Computed values

formula; symmetry; theory; formation energy [eV per atom]
Hf₂TiCu₃Ga₃; Amm2; PET-OMat-S (machine-learned potential); -0.33